Computed values

We ran HSEsol on Pt3W2ReHf6 [Cmmm, #65] and found that its calculated energy gap is 0.0 eV.